First-principles data

When a neutral V-on-Ag antisite in Ag3VSe4 (P-43m) (32-atom cell) is calculated with r2SCAN, the cell spin magnetic moment is 4 μ_B and the largest on-site spin moment is 1.815 μ_B.
We ran LDA on V_{Cr}^{×} (site 2 of 3) in TlCr5S8 (C2/m) (simulation box of 28 atoms) (remark: not the ground state) and found that its cell spin magnetic moment is 24 μ_B and its largest on-site spin moment is 3.128 μ_B.
We ran TASK on N substituting for O (site 4 of 6) in Al4GeSiO10 (Amm2) (1 in 30) and found that its cell spin magnetic moment is 0.997 μ_B and its largest on-site spin moment is 0.615 μ_B.
We ran r2SCAN+rVV10 on V_{Y}^{×} in a sheet of YBr3 (simulation box of 32 atoms) and found that its cell spin magnetic moment is 3 μ_B and its largest on-site spin moment is 0.428 μ_B.
We ran LDA on Zn substituting for Sb in a sheet of SbBO3 (1 in 6) (remark: doubtful) and found that its cell spin magnetic moment is 0.152 μ_B and its largest on-site spin moment is 0.027 μ_B.
When Cd_{Ga} in chalcopyrite AgGaS2 (I-42d) (1 of 8 replaced) is calculated with r2SCAN (remark: doubtful: the moment doesn't fit the electron count, so bands are partly filled on this k-mesh), the cell spin magnetic moment is 0.889 μ_B and the largest on-site spin moment is 0.042 μ_B.
When H_{i}^{×} in Rb2KNbO4 (I-42m) (simulation box of 32 atoms) is calculated with r2SCAN+D3(BJ) (remark: doubtful), the cell spin magnetic moment is 0.185 μ_B and the largest on-site spin moment is 0.006 μ_B.
We ran r2SCAN on Ge_{Mo} in fergusonite CaMoO4 (1 of 4 replaced) and found that its cell spin magnetic moment is 2 μ_B and its largest on-site spin moment is 0.645 μ_B.
When S substituting for F (site 1 of 2) in Li5HF4 (R-3m) (1 in 16) is calculated with r2SCAN+D3(BJ), the cell spin magnetic moment is 1 μ_B and the largest on-site spin moment is 0.466 μ_B.
When Vac_{O}^{×} (site 1 of 4) in Cs2V5O13 (I4mm) (simulation box of 40 atoms) is calculated with r2SCAN, the cell spin magnetic moment is 4 μ_B and the largest on-site spin moment is 1.687 μ_B.
When Cu substituting for Ni in Rb2CdNiF6 (Fm-3m) (1 in 4) is calculated with r2SCAN (remark: not the ground state), the cell spin magnetic moment is 7 μ_B and the largest on-site spin moment is 1.754 μ_B.
When V_{N}^{×} (site 4 of 7) in In2Ga6N7As (P3m1) (simulation box of 48 atoms) is calculated with PBEsol (remark: doubtful), the cell spin magnetic moment is 0.471 μ_B and the largest on-site spin moment is 0.034 μ_B.
When Al substituting for Zn in Mg2SnZnO4 (Pmm2) (1 in 4) is calculated with LDA (remark: doubtful), the cell spin magnetic moment is 0.001 μ_B and the largest on-site spin moment is 0.000 μ_B.
When Cd_{Sb} in α-Cs3Sb2Cl9 (P-3m1) (Cd doping level: 25%) is calculated with r2SCAN (remark: doubtful), the cell spin magnetic moment is 0.334 μ_B and the largest on-site spin moment is 0.037 μ_B.
When Au substituting for Sn in ilmenite CdSnO3 (R-3) (1 in 8) is calculated with PBEsol+U, the cell spin magnetic moment is 0.942 μ_B and the largest on-site spin moment is 0.321 μ_B.
We ran PBEsol on Pt_{Y} (site 2 of 4) in Ba3Y4O9 (R3) (1 of 8 replaced) and found that its cell spin magnetic moment is 1 μ_B and its largest on-site spin moment is 0.402 μ_B.
We ran r2SCAN on V_{Ga}^{×} (site 1 of 3) in InGa3Al3N7 (R3m) (simulation box of 42 atoms) and found that its cell spin magnetic moment is 3 μ_B and its largest on-site spin moment is 0.607 μ_B.
We ran LDA on As_{Se} (site 2 of 3) in Cs2P2MnSe6 (P2_1/c) (As doping level: 4.17%) and found that its cell spin magnetic moment is 19 μ_B and its largest on-site spin moment is 4.657 μ_B.
We ran LDA on a neutral Mn vacancy in a sheet of Ca2MnI6 (36-atom cell) (remark: doubtful: the moment doesn't fit the electron count, so bands are partly filled on this k-mesh) and found that its cell spin magnetic moment is 14.19 μ_B and its largest on-site spin moment is 4.087 μ_B.
We ran revPBE0 on Se_{Ga} in hexagonal GaP (Se doping level: 4.17%) and found that its cell spin magnetic moment is 1 μ_B and its largest on-site spin moment is 0.224 μ_B.
We ran LDA+U on Mn substituting for W in CaWO4 (I41/a) (25% Mn) and found that its cell spin magnetic moment is 0.998 μ_B and its largest on-site spin moment is 0.924 μ_B.
We ran optB86b-vdW on a vanadium substitutional on copper in Cu3N (Pm-3m) (1 of 24 replaced) (remark: doubtful: the moment doesn't fit the electron count, so bands are partly filled on this k-mesh) and found that its cell spin magnetic moment is 2.448 μ_B and its largest on-site spin moment is 1.777 μ_B.
We ran HSE06 on H_{i}^{×} in AcMoGeO6 (P312) (simulation box of 27 atoms) and found that its cell spin magnetic moment is 4 μ_B and its largest on-site spin moment is 1.605 μ_B.
When S substituting for I in Cr2Se2ClI (Pmm2) (1 in 4) is calculated with TASK (remark: doubtful), the cell spin magnetic moment is 23 μ_B and the largest on-site spin moment is 3.438 μ_B.